Calculated properties

We ran r2SCAN+D3(BJ) on trigonal ordered SnS1.2Te0.8 [No. 156] (ε_biax = +1.6% in the (0001) plane) and found that its volume is 27 Å³/atom.
When tetragonal Zr2VAg [No. 123] is calculated with N12, the calculated band gap is 0.0 eV.
When rhombohedral Fe5CoNi [No. 160] (ε_biax = +4.5% in the (10-10) plane) is calculated with MACE-MPA-0 (machine-learned potential) (remark: doubtful: the cells may differ in a second way, such as a distortion that only some of them made, so their differences needn't come from the stated change), the volume is 12 Å³/atom.
When orthorhombic W7Si [No. 69] is calculated with GGA-PBEsol (remark: doubtful: it relaxed to a cell whose proportions differ from the given one's by over 8%), the density of states within about 0.2 eV of the Fermi level is 0.452 states/eV per atom.
We ran GGA-PBEsol on tetragonal SnSe [No. 87] (ε_biax = -0.8% in the (001) plane) and found that its mean electron mass is 0.41 m_e.
We ran r²SCAN on orthorhombic FeGaZn [No. 47] and found that its density of states within about 0.2 eV of the Fermi level is 0.385 states/eV per atom, its mean Fermi velocity is 6.378 10⁵ m/s, its spin polarisation near the Fermi level is -18.03 % and its largest spin moment on one atom is 2.233 μB.
We ran r²SCAN on rhombohedral Al7PAs4Sb2 [No. 160] and found that its transverse speed of sound in a polycrystal is 3.319 km/s and its elastic Debye temperature is 378.9 K.
We ran mBEEF on orthorhombic WSi2 [No. 62] (ε_biax = +1.6% in the (001) plane, all other strains zero) and found that its density of states within about 0.4 eV of the Fermi level is 0.099 states/eV per atom.
When rhombohedral Ba3PtPd8 [No. 166] is calculated with PET-OMAD-S (machine-learned potential), the energy of formation is -0.5 eV/atom.
We ran r²SCAN on monoclinic ordered Y2Hf1.5Zr1.5O9 [No. 8] (pressurized to 5 GPa) and found that its lattice constant a is 16.60 Å, its lattice constant b is 5.791 Å, its lattice constant c is 9.887 Å, its density is 6.297 g/cm³, its mean distance to the nearest neighbour is 2.073 Å and its shortest distance from O to its first shell of neighbours is 1.981 Å.
When orthorhombic Cs2Cu2ZrTe4 [No. 21] (ε_biax = -0.75% in the (001) plane) is calculated with revM11, the calculated smallest direct gap is 6.776 eV.
When tetragonal EuOI [No. 129] is calculated with r2SCAN+D3(BJ), the net moment is 2.0 μB/atom.
We ran PET-OMat-S (machine-learned potential) on orthorhombic MgSiO3 [No. 61] ([010], [001] shear strain component = +4.5%) and found that its energy relative to the unstrained cell is 4.713 meV/atom and its shear stress is 3.112 GPa.
We ran GGA-PBEsol on A15 Cr3Ge and found that its density of states within about 0.2 eV of the Fermi level is 0.750 states/eV per atom.
We ran GGA-PBEsol on ZnSc2CSn [P4/mmm] and found that its density is 5.671 g/cm³, its mean distance to the nearest neighbour is 2.327 Å, its lattice constant a is 4.552 Å, its lattice constant c is 4.041 Å and its mean distance from the Zn site to its 2 nearest neighbours is 2.020 Å.
When hexagonal Mg3RuPd2Sn3 [No. 189] is calculated with SCAN (remark: doubtful), the density of states within about 0.2 eV of the Fermi level is 0.438 states/eV per atom.
When hexagonal Hf3Zr3RuBi2 [No. 189] is calculated with SevenNet-l3i5 (machine-learned potential), the bulk modulus is 107 GPa.
When hexagonal Au2In [No. 194] is calculated with r²SCAN, the density of states within about 0.2 eV of the Fermi level is 0.252 states/eV per atom.
When In2Ga2PAs3 [F-43m] is calculated with HSE, the energy of formation is -0.4 eV/atom.
We ran GGA-PBEsol on Co2AgPd [P21/m] and found that its volume is 13 Å³/atom.
We ran GGA-PBEsol on monoclinic ordered Mg0.2Cd0.4Zn0.4O [No. 5] and found that its reflectance at 589 nm is 13.64 %, its refractive index at 589 nm is 2.053, its extinction coefficient at 589 nm is 0.434, its refractive index at 193 nm is 2.009 and its extinction coefficient at 193 nm is 0.603.
When PbCd3Se3Te [Pmm2] is calculated with HSE, the lattice constant a is 4.488 Å, the lattice constant b is 9.164 Å, the lattice constant c is 6.451 Å, the density is 5.689 g/cm³ and the mean distance to the nearest neighbour is 2.721 Å.
We ran HSE on monoclinic Mg4CdBeS6 [No. 10] and found that its energy of formation is -1.2 eV/atom.
When monoclinic C6H9InF3NO [No. 14] is calculated with r2SCAN+D3(BJ) (remark: doubtful: two programs disagree under rVV10), the mean electron mass is 6.25 m_e.